Computed values

r2SCAN+U run on RbCrTiV2O8 (space group Cm) finished: largest atomic moment = 2.33 μB, magnetisation = 0.00 T, lead of parallel spins over the best other order = -13 meV per magnetic atom